{"formula": "Co1 Nb1 Ni1 Zn1", "sg": "#216", "xc": "r2SCAN", "unscreened Drude plasma frequency ħω_p [eV]": 2.89, "energy of the lowest-lying plasmon [eV]": 15.84, "solar absorptivity of the opaque material [%]": 45, "daylight transmittance of a 10 nm film [%]": 21, "mean ε2 over 800–2500 nm (interband only, no Drude term)": 22}
{"formula": "B1 Ga2 Ru2 Sr1", "sg": "#123", "xc": "r2SCAN", "unscreened Drude plasma frequency ħω_p [eV]": 3.92, "lowest unscreened intraband plasma energy over electric-field directions [eV]": 3.69, "energy of the lowest-lying plasmon [eV]": 14.85, "solar absorptivity of the opaque material [%]": 54, "daylight transmittance of a 10 nm film [%]": 34, "energy width ΔE of the hyperbolic window [eV]": 0.00}
{"formula": "Mg3 Sn2 Sr1", "sg": "#12", "xc": "r2SCAN", "unscreened Drude plasma frequency ħω_p [eV]": 2.18, "lowest unscreened intraband plasma energy over electric-field directions [eV]": 1.49, "energy of the lowest-lying plasmon [eV]": 11.54, "solar absorptivity of the opaque material [%]": 47, "daylight transmittance of a 10 nm film [%]": 17, "energy width ΔE of the hyperbolic window [eV]": 0.00}
{"formula": "Ca3 Nb1 Pd12", "sg": "#123", "xc": "r2SCAN", "unscreened Drude plasma frequency ħω_p [eV]": 3.12, "lowest unscreened intraband plasma energy over electric-field directions [eV]": 3.05, "energy of the lowest-lying plasmon [eV]": 8.95, "plasmonic figure of merit −ε′/ε″ at 633 nm": 0.05, "solar absorptivity of the opaque material [%]": 44, "daylight transmittance of a 10 nm film [%]": 24}